First-principles data

Compound	Symmetry	Method	Result
CeAuAl	Pnma	r2SCAN	number of 3p electrons per aluminum atom in filled states 2.3; occupied Al 3p band centre relative to EF -2.33 eV
tetragonal Au₅Zn₄In	P4/mmm	r2SCAN	number of 5d electrons per gold atom in filled states 9.8; occupied Au 5d band centre relative to EF -5.16 eV; number of 3d electrons per zinc atom in filled states 10; occupied Zn 3d band centre relative to EF -7.97 eV; number of 5s electrons per indium atom in filled states 1.3; occupied In 5s band centre relative to EF -5.76 eV
monoclinic InAl₅	C2/m	r2SCAN	number of 5s electrons per indium atom in filled states 1.1; occupied In 5s band centre relative to EF -5.34 eV; number of 5p electrons per indium atom in filled states 2.0; occupied In 5p band centre relative to EF -4.40 eV; number of 3p electrons per aluminum atom in filled states 2.0; occupied Al 3p band centre relative to EF -4.40 eV
monoclinic Sr₅As₂P₆	C2/m	r2SCAN+rVV10	number of 4s electrons per arsenic atom in filled states 1.7; barycentre of the filled part of the As 4s band referenced to the valence band edge Ev -9.50 eV; number of 4p electrons per arsenic atom in filled states 4.4; barycentre of the filled part of the As 4p band referenced to the valence band edge Ev -1.38 eV; number of 3p electrons per phosphorus atom in filled states 4.0; barycentre of the filled part of the P 3p band referenced to the valence band edge Ev -2.49 eV
monoclinic Rb₂K(CO₃)₂	C2/m	r2SCAN	number of 2p electrons per oxygen atom in filled states 4.8; occupied O 2p band centre relative to EF -3.18 eV
trigonal Sr₉Sn₃O₂	P3̄m1	r2SCAN	number of 5s electrons per tin atom in filled states 1.7; barycentre of the filled part of the Sn 5s band referenced to the valence band edge Ev -6.74 eV; number of 5p electrons per tin atom in filled states 4.5; barycentre of the filled part of the Sn 5p band referenced to the valence band edge Ev -1.37 eV; number of 2p electrons per oxygen atom in filled states 5.4; barycentre of the filled part of the O 2p band referenced to the valence band edge Ev -4.59 eV
monoclinic C₁₅H₁₁F₃N₂O₂Pd	Cc	r2SCAN+rVV10	number of 2p electrons per nitrogen atom in filled states 3.6; barycentre of the filled part of the N 2p band referenced to the valence band edge Ev -5.22 eV; number of 1s electrons per hydrogen atom in filled states 0.7; barycentre of the filled part of the H 1s band referenced to the valence band edge Ev -6.06 eV; number of 4d electrons per palladium atom in filled states 8.7; barycentre of the filled part of the Pd 4d band referenced to the valence band edge Ev -1.69 eV
tetragonal CuGe₂SiP₄	I4̄2m	r2SCAN	number of 3d electrons per copper atom in filled states 9.7; occupied Cu 3d band centre relative to EF -4.09 eV; number of 4s electrons per germanium atom in filled states 1.4; occupied Ge 4s band centre relative to EF -10.46 eV; number of 4p electrons per germanium atom in filled states 2.4; number of 3p electrons per silicon atom in filled states 2.5
cubic BaPdP	P2₁3	r2SCAN	number of 5p electrons per barium atom in filled states 6.0; occupied Ba 5p band centre relative to EF -13.69 eV; number of 4d electrons per palladium atom in filled states 9.3; occupied Pd 4d band centre relative to EF -3.43 eV; number of 3p electrons per phosphorus atom in filled states 4.2; occupied P 3p band centre relative to EF -3.09 eV
NaBNH5	Pbca	r2SCAN+rVV10	number of 2p electrons per boron atom in filled states 2.4; barycentre of the filled part of the B 2p band referenced to the valence band edge Ev -2.91 eV; number of 2p electrons per nitrogen atom in filled states 4.3; barycentre of the filled part of the N 2p band referenced to the valence band edge Ev -3.58 eV; number of 1s electrons per hydrogen atom in filled states 0.8; barycentre of the filled part of the H 1s band referenced to the valence band edge Ev -3.99 eV
monoclinic BaCaSiS₄	P2₁/m	r2SCAN+rVV10	number of 5p electrons per barium atom in filled states 6.0; barycentre of the filled part of the Ba 5p band referenced to the valence band edge Ev -12.16 eV; number of 3p electrons per silicon atom in filled states 2.3; number of 3p electrons per sulfur atom in filled states 5.0; barycentre of the filled part of the S 3p band referenced to the valence band edge Ev -1.97 eV
tetragonal YNiCuGa₂	I4̄m2	r2SCAN	number of 4s electrons per gallium atom in filled states 1.2; occupied Ga 4s band centre relative to EF -6.91 eV; number of 4p electrons per gallium atom in filled states 2.6; occupied Ga 4p band centre relative to EF -2.80 eV
triclinic C₂H₁₂FeN₁₀O₆	P1̄	r2SCAN+rVV10	number of 3d electrons per iron atom in filled states 5.9; occupied Fe 3d band centre relative to EF -4.57 eV; number of 2p electrons per carbon atom in filled states 1.6; occupied C 2p band centre relative to EF -6.23 eV; number of 2p electrons per oxygen atom in filled states 5.0; occupied O 2p band centre relative to EF -6.03 eV
Ti3CuAl2N	Fd-3m	r2SCAN	number of 3d electrons per titanium atom in filled states 2.8; occupied Ti 3d band centre relative to EF -1.87 eV; number of 3d electrons per copper atom in filled states 9.7; occupied Cu 3d band centre relative to EF -4.02 eV; number of 3p electrons per aluminum atom in filled states 2.6; occupied Al 3p band centre relative to EF -3.23 eV
C2H9AsN4O4S	P-1	r2SCAN+rVV10	number of 4p electrons per arsenic atom in filled states 1.2; barycentre of the filled part of the As 4p band referenced to the valence band edge Ev -5.76 eV; number of 2p electrons per oxygen atom in filled states 5.0; barycentre of the filled part of the O 2p band referenced to the valence band edge Ev -3.56 eV; number of 2p electrons per nitrogen atom in filled states 3.9; barycentre of the filled part of the N 2p band referenced to the valence band edge Ev -5.67 eV
monoclinic Ba₂HgO₂At₂	C2/m	r2SCAN+rVV10	number of 6p electrons per astatine atom in filled states 5.7; barycentre of the filled part of the At 6p band referenced to the valence band edge Ev -1.24 eV
orthorhombic Sr₂Pd₅As₄	Fmmm	r2SCAN	number of 4d electrons per palladium atom in filled states 9.3; occupied Pd 4d band centre relative to EF -3.32 eV; number of 4s electrons per arsenic atom in filled states 1.7; occupied As 4s band centre relative to EF -11.53 eV; number of 4p electrons per arsenic atom in filled states 3.8; occupied As 4p band centre relative to EF -3.69 eV
orthorhombic Ti₁₂SnSb₃	Pmmm	r2SCAN	number of 5s electrons per antimony atom in filled states 1.5; occupied Sb 5s band centre relative to EF -10.64 eV; number of 5p electrons per antimony atom in filled states 3.8; occupied Sb 5p band centre relative to EF -4.09 eV
Hf4AgSi4	C2/m	r2SCAN	number of 5d electrons per hafnium atom in filled states 3.3; occupied Hf 5d band centre relative to EF -2.48 eV; number of 4d electrons per silver atom in filled states 9.6; occupied Ag 4d band centre relative to EF -6.12 eV; number of 3p electrons per silicon atom in filled states 3.0; occupied Si 3p band centre relative to EF -3.99 eV
tetragonal Sr₄GaSb₄	P4₂/nmc	r2SCAN+rVV10	number of 4s electrons per gallium atom in filled states 1.2; occupied Ga 4s band centre relative to EF -6.97 eV; number of 4p electrons per gallium atom in filled states 2.2; number of 5s electrons per antimony atom in filled states 1.7; occupied Sb 5s band centre relative to EF -8.34 eV; number of 5p electrons per antimony atom in filled states 4.4
orthorhombic SrAgZn	Pnma	r2SCAN	number of 4d electrons per silver atom in filled states 9.9; occupied Ag 4d band centre relative to EF -5.06 eV; number of 3d electrons per zinc atom in filled states 10; occupied Zn 3d band centre relative to EF -7.43 eV
monoclinic SrNiZn₁₁	C2/m	r2SCAN	number of 3d electrons per nickel atom in filled states 9.1; occupied Ni 3d band centre relative to EF -1.80 eV; number of 3d electrons per zinc atom in filled states 10; occupied Zn 3d band centre relative to EF -7.64 eV
monoclinic CdZnTeSe	Cc	r2SCAN+rVV10	number of 4d electrons per cadmium atom in filled states 10; barycentre of the filled part of the Cd 4d band referenced to the valence band edge Ev -8.26 eV; number of 3d electrons per zinc atom in filled states 10; barycentre of the filled part of the Zn 3d band referenced to the valence band edge Ev -6.65 eV; number of 5s electrons per tellurium atom in filled states 1.9; barycentre of the filled part of the Te 5s band referenced to the valence band edge Ev -10.87 eV
cubic CaLaMgZn	F4̄3m	r2SCAN	number of 5d electrons per lanthanum atom in filled states 3.2; occupied La 5d band centre relative to EF -1.28 eV; number of 4f electrons per lanthanum atom in filled states 0.1; occupied La 4f band centre relative to EF -0.56 eV; number of 3d electrons per zinc atom in filled states 10; occupied Zn 3d band centre relative to EF -6.95 eV